{"formula": "HfVW2Si4", "sg": "Pmm2", "case": "on the lattice of HfTiW2Si4", "xc": "r²SCAN", "average nearest-neighbor distance [angstrom]": 2.574, "mean V-site bond distance (CN = 12) [angstrom]": 2.829}
{"formula": "CuSnO2", "sg": "P4mm", "case": "-3% uniaxial strain along [100]", "xc": "PBE+D3(BJ)", "calculated band gap [eV]": 0.0}